With r2SCAN+rVV10+SOC, we obtain for cubic GaAu2Zr (No. 225) (remark: doubtful) an average DOS within approximately ±0.2 eV of the Fermi level of 0.339 states/eV per atom.
With TM, we obtain for gold on the rhodium site in cubic Rh3ZrB (No. 221) (on 1 of 24 sublattice sites) (remark: doubtful: it includes the strain energy of another functional's geometry) a substitution energy of 2.53 eV.